First-principles data

* SrGe2BrCl5 (space group Cm, No. 8): r²SCAN (remark: doubtful: it includes the strain energy of another functional's geometry) alloy formation enthalpy from the C2/m parent compounds SrGe2Br6 and SrGe2Cl6 -14.87 meV per atom
* SrGe2Br5Cl (space group Cm, No. 8): LDA (remark: doubtful: it includes the strain energy of another functional's geometry) alloy formation enthalpy from the C2/m parent compounds SrGe2Br6 and SrGe2Cl6 5.419 meV per atom